Calculated properties

transition-state theory on rev-vdW-DF2//r2SCAN+rVV10 (no better than guessing on published processes) gives the initial uptake of tricarbonyl(trimethylenemethane)ruthenium after the inhibitor CF3COOH (100 Pa; a full layer wherever it stays) on bare Ru(0001) versus methylated amorphous SiO2 (a model of SiOCH), with 2.8 Si-CH3 and 1.4 OH per nm² (precursor at 10 Pa) (remark: this method missed its lab check on sticking probabilities; first steps on ideal surfaces, not a film's selectivity; one patch of a glass that a learned potential made; the slab may have a lower form; this approach missed its lab check on selectivity) a log10 of the relative uptake rate on Ru(0001) versus SiOCH at 150 °C of -30.3.